Calculated properties

PBEsol ΔSCF on r2SCAN+rVV10 geometries predicts that an O atom (bonded to H and C) of intact adsorbed acetic acid on bare (110) face of InP (adsorbed at a surface density of 0.68 × 10¹⁴ per cm²) (remark: its lab check passed, but had no case like this; less sure, as electrons probably drifted into a level that the hole pulls down) has a BE(O 1s) relative to E$_{vac}$ of the surface prior to adsorption (single-line experimental calibration) of 538.69 eV.
transition-state theory on ωB97M-V//r2SCAN+rVV10 predicts that the reaction O-H* + Hf(MeCp)2Me(OMe) → O-Hf(MeCp)2(OMe)* + CH4 (Hf(MeCp)2Me(OMe) = methoxo(methyl)bis(methylcyclopentadienyl)hafnium) at a full inhibitor layer of (dimethylamino)trimethylsilane (bound by SiMe3(NMe2) + H* → SiC3H9* + C2H7N; 2.8 per nm²) on amorphous SiO2 with 4.1 OH per nm² (1.45 nm² cell, gas at 10 Pa) (remark: not checked against measurements; a structure isn't fully relaxed; from a constrained structure, not a true saddle; one patch of a glass that a learned potential made; the slab has a lower form; with estimated vibrations) has a log10 of the first-order rate constant for reaction of the adsorbed species, in s⁻¹, at 250 °C of -20.0.
RPBE-D3//r2SCAN+rVV10 predicts that HF-adsorbed slab of hydroxylated tetragonal SrTiO$_{3}$(001), SrO-ended, with 3.3/nm² OH bridging pairs of Sr and 3.3/nm² lattice OH (coverage 0.83 per nm², reacted: split into F (on Sr) and H (on O), 1 F-H bond opened) (remark: not checked against measurements; the real surface's reconstruction is left out; the surface is metastable, as it has a lower form) has a reactive adsorption energy relative to the gas-phase molecule (negative = exothermic) of -1.67 eV.
r2SCAN gives a dangling bond on an N atom bonded to two Si and one Ga, near Si$_{3}$N$_{4}$/polar-GaN interfaces (1.1 Å into the amorphous Si3N4 from interface 1, the Ga face, (0001), of GaN against Si3N4, total charge 0, reaction: N-H → bare N + H on a nearby anion) (remark: one path at one site in one model; only H's modes are counted; not checked against measurements) a zero-point energy contribution to the forward reaction barrier for hydrogen (¹H) of -0.151 eV, a ZPE correction to E$_{a}$,fwd with D in place of H of -0.107 eV, a ΔZPE‡_rev (H) of -0.147 eV, a zero-point energy correction to the reverse barrier for deuterium of -0.104 eV, a zero-point energy of the products minus that of the reactants, with hydrogen of -0.005 eV and a reaction ZPE change, products minus reactants, with D of -0.003 eV.
transition-state theory with Eckart tunneling on ωB97M-V//ωB97X-D3(BJ) predicts that the gas-phase reaction Al(CH3)3 + cyclo[OSiH2OSiH2OSiH2OSiH2] → Al(OSiH2OSiH2OSiH2OSiH2CH3)(CH3)2 (second reactant: a molecular model of a siloxane ring of four Si; surface modeled: silica) (remark: not checked against measurements) has a log10 of the high-pressure-limit rate constant (cm³ molecule⁻¹ s⁻¹) at 100 °C of -20.1, a log10 of the high-pressure-limit rate constant (cm³ molecule⁻¹ s⁻¹) at 200 °C of -19.2, a log10 of the high-pressure-limit rate constant (cm³ molecule⁻¹ s⁻¹) at 300 °C of -18.6 and a log10 of the high-pressure-limit rate constant (cm³ molecule⁻¹ s⁻¹) at 400 °C of -18.1.
r2SCAN predicts that an O atom (bonded to 1 In, 1 Ga and 2 Zn; 3.28 Å from the defect) at interstitial H (charge -1; as H on metal; nearest metals Ga at 1.6 Å, Zn at 2.1 Å, Ga at 2.7 Å, Ga at 3.1 Å and Ga at 3.2 Å) in amorphous indium gallium zinc oxide with an atomic ratio of In:Ga:Zn = 1:2:1 (remark: such values missed their lab check; a learned potential made the glass; usually not the lowest form at this charge; includes a lasting rearrangement of the glass; the sign means little, as η is near 1) has a C_Q(¹⁷O) of -3.62 MHz and an EFG asymmetry parameter η of 0.92.
RPBE on rescaled r2SCAN geometries gives O trapped at a vacancy of Si in Ni2Si (space group Pnma) (remark: not checked against measurements) a base-10 logarithm of the number of vacancies per host atom needed to bind half of the oxygen atoms at 100 °C of -9.1, a base-10 logarithm of the number of vacancies per host atom needed to bind half of the oxygen atoms at 400 °C of -5.2 and a base-10 logarithm of the number of vacancies per host atom needed to bind half of the oxygen atoms at 800 °C of -3.4.
RPBE ΔSCF on r2SCAN+rVV10 geometries predicts that a C atom (in C5H5Ru; bonded to H, 2 C and Ru; one of 5 alike) of the adsorbed product of the step RuCp2 → Ru(C5H5)* + C5H5* on clean W(110) surface (adsorbed at a surface density of 0.88 × 10¹⁴ per cm²) (remark: not checked against measurements; the product may have lower forms) has a C 1s XPS chemical shift vs. C bonded to H, 2 C and Ru in RuCp2 vapor with the work function of the adsorbate-free surface added of -1.01 eV.